crystal	system	functional	V‡ per cation site [Å³]	saddle-point c/a ratio	calculated bandgap energy (at the transition state) [eV]
(Zn, Ge)-codoped w-AlN with Zn on 16.7% and Ge on 16.7% of cation sites	stress-free, one quasi-random Al32Zn8Ge8N48 cell, lowest unconstrained path found for polarization reversal in 48 formula units	r2SCAN+rVV10	21.89	1.637	2.16